Formula; Symmetry; Method; Theoretical bandgap energy [eV]
Cu2 Zn1 Zr1; Fm-3m; HSE12; 0.00